Computed values

TiCuSb [I4/mmm], neutral vacancy on the Ti sublattice (VTi), 30-atom cell, chemical potentials of the pure elements by BEEF-vdW (remark: doubtful: it includes the strain energy of another functional's geometry) => defect formation enthalpy ΔH_f 0.2 eV
Hg2Zn2SeTe3 [P3m1], neutral Hg vacancy (next to 1 Se and 3 Te), 32-atom cell, from the pure elements by PET-OMat-S+D3(BJ) (machine-learned potential) => defect formation enthalpy ΔH_f 0.9 eV
Y3Sc2GaN6 [Cm], neutral Ga on the Sc site (GaSc) (site 1 of 2), 36-atom cell, chemical potentials of the pure elements by PET-OMAD-S (machine-learned potential) => defect formation enthalpy ΔH_f 4.2 eV
CaCoMnGe2 [I-4m2], neutral Ge on the Mn site (GeMn), 25-atom cell, chemical potentials of the pure elements by optPBE-vdW (remark: doubtful: it includes the strain energy of another functional's geometry) => defect formation enthalpy ΔH_f 1.4 eV
ZrNb3V8 [P3m1], neutral vacancy on the Nb sublattice (v_Nb) (next to 4 Nb and 12 V), 36-atom cell, chemical potentials of the pure elements by DFT-HSE06 (remark: doubtful: it includes the strain energy of another functional's geometry) => defect formation enthalpy ΔH_f 5.8 eV
MgY3N [Pm-3m], neutral Y interstitial, 40-atom cell, from the pure elements by r2SCAN-L (remark: doubtful: it includes the strain energy of another functional's geometry) => defect formation enthalpy ΔH_f 4.4 eV
Ba2LaRuO6 [R-3], neutral Co in an interstitial position (Co_i), 30-atom cell, chemical potentials of the pure elements by DFT-PBEsol (remark: not the ground state) => defect formation enthalpy ΔH_f 2.2 eV
TiCrCo2 [P4/mmm], neutral Co-on-Cr antisite, 32-atom cell, from the pure elements by DFT-r2SCAN (remark: doubtful) => defect formation enthalpy ΔH_f 0.3 eV
SrNiGe2 [P2/m], neutral Ni interstitial, 32-atom cell, from the pure elements by DFT-HSE06 (remark: doubtful: it includes the strain energy of another functional's geometry) => defect formation enthalpy ΔH_f 0.8 eV
Ti3VC3 [Cmcm], neutral C vacancy (site 1 of 2), 28-atom cell, from the pure elements by DFT-HSE06 (remark: doubtful: it includes the strain energy of another functional's geometry) => defect formation enthalpy ΔH_f 2.5 eV
Nb2CuSn [P4/mmm], neutral vacancy on the Cu sublattice (VCu), 32-atom cell, chemical potentials of the pure elements by SevenNet-0 (machine-learned potential) => defect formation enthalpy ΔH_f 1.3 eV
InGeI3 [Cmcm], neutral vacancy on the I sublattice (VI) (site 2 of 2), 30-atom cell, chemical potentials of the pure elements by AM05 (remark: doubtful: it includes the strain energy of another functional's geometry) => defect formation enthalpy ΔH_f 2.0 eV
In2AlAs3 [P63mc], neutral interstitial In (In_i), 36-atom cell, chemical potentials of the pure elements by DFT-HSE06 (remark: doubtful: it includes the strain energy of another functional's geometry) => defect formation enthalpy ΔH_f 3.2 eV
ordered PbSe0.25Te0.75 [Pmmm], neutral O in an interstitial position (O_i), 32-atom cell, chemical potentials of the pure elements by DFT-PBEsol => defect formation enthalpy ΔH_f -0.6 eV
Ga4NP3 [P3m1], neutral P on the Ga site (PGa) (site 2 of 4), 32-atom cell, chemical potentials of the pure elements by PET-OMAD-S (machine-learned potential) => defect formation enthalpy ΔH_f 1.0 eV
ordered In0.1Al0.9Sb [P1], neutral vacancy on the Sb sublattice (VSb) (site 3 of 10), 40-atom cell, chemical potentials of the pure elements by r2SCAN+D4 => defect formation enthalpy ΔH_f 3.7 eV
VIrO5 [C2/c], neutral vacancy on the vanadium sublattice (v_V), 28-atom cell, chemical potentials of the pure elements by r2SCAN+D3(BJ) => defect formation enthalpy ΔH_f 11.0 eV
Nb2W2S7Te [P3m1], neutral O in an interstitial position (O_i), 36-atom cell, chemical potentials of the pure elements by rVV10 (remark: doubtful: the cells may differ in a second way, such as a distortion that only some of them made, so their differences needn't come from the stated change) => defect formation enthalpy ΔH_f -2.8 eV
LiRuBi2O6 [P21/c], neutral O vacancy (4-fold site), 40-atom cell, from the pure elements by vdW-DF-cx (remark: not the ground state; doubtful: it includes the strain energy of another functional's geometry) => defect formation enthalpy ΔH_f 3.3 eV
ScCoNiGa [F-43m], neutral Sc-on-Co antisite, 32-atom cell, from the pure elements by PET-OMat-S (machine-learned potential) => defect formation enthalpy ΔH_f 1.2 eV
TaNb3VN5 [P3m1], neutral vacancy on the N sublattice (v_N) (site 4 of 5), 40-atom cell, chemical potentials of the pure elements by PET-OMAD-S (machine-learned potential) => defect formation enthalpy ΔH_f 4.0 eV
cubic CuCr2O4, neutral H in an interstitial position (H_i), 28-atom cell, chemical potentials of the pure elements by MS-B86bl (remark: doubtful: it includes the strain energy of another functional's geometry) => defect formation enthalpy ΔH_f 0.2 eV
WTiMo2S8 [Pmm2], neutral Mo interstitial, 24-atom cell, from the pure elements by vdW-DF-cx (remark: doubtful: it includes the strain energy of another functional's geometry) => defect formation enthalpy ΔH_f 0.0 eV
VB [Pnma], neutral vacancy on the vanadium sublattice (v_V), 32-atom simulation cell, V-rich chemical potentials by DFT-HSE06 (remark: doubtful: it includes the strain energy of another functional's geometry) => defect formation enthalpy ΔH_f 5.7 eV
LaPt2Zn4 [P42/mnm], neutral Pt-on-Zn antisite, 28-atom cell, from the pure elements by PET-OMat-S (machine-learned potential) => defect formation enthalpy ΔH_f -0.4 eV
Mg3Ga [Pmmn], neutral vacancy on the Mg sublattice (VMg) (site 1 of 2), 32-atom simulation cell, Ga-rich chemical potentials by MACE-MPA-0 (machine-learned potential) (remark: doubtful: the cell, or its vacuum, may be too small for this result) => defect formation enthalpy ΔH_f 0.2 eV
Sc2HfS4 [Cmmm], neutral vacancy on the Sc sublattice (VSc), 28-atom cell, chemical potentials of the pure elements by PET-MAD-S 1.6 (machine-learned potential) => defect formation enthalpy ΔH_f 2.2 eV
YSc3Zn8 [P3m1], neutral vacancy on the Sc sublattice (VSc) (next to 1 Sc, 3 Y and 12 Zn), 36-atom cell, chemical potentials of the pure elements by DFT-HSE06 (remark: doubtful: it includes the strain energy of another functional's geometry) => defect formation enthalpy ΔH_f 1.1 eV
Ca2Cu4PtGe3 [P-4m2], neutral vacancy on the Ge sublattice (VGe) (4-fold site), 30-atom cell, chemical potentials of the pure elements by DFT-r2SCAN (remark: doubtful) => defect formation enthalpy ΔH_f 1.6 eV
TiVSi4 [C2/m], neutral Ti vacancy, 36-atom cell, from the pure elements by DFT (LDA) (remark: doubtful: it includes the strain energy of another functional's geometry) => defect formation enthalpy ΔH_f 2.5 eV
Cd5ZnSe6 [P3m1], neutral vacancy on the Se sublattice (VSe) (site 1 of 6), 36-atom cell, chemical potentials of the pure elements by PET-MAD-S 1.6 (machine-learned potential) => defect formation enthalpy ΔH_f 3.0 eV
CrSn4Se8 [R-3m], neutral B in an interstitial position (B_i), 26-atom cell, chemical potentials of the pure elements by DFT (LDA) (remark: doubtful: it includes the strain energy of another functional's geometry) => defect formation enthalpy ΔH_f 1.1 eV